DFT (LDA) gives AgAlSiTe₂Se₂ (#1) (remark: doubtful: it includes the strain energy of another functional's geometry) an energy relative to the C2 order with 100% unlike pairs of 16.78 meV/atom.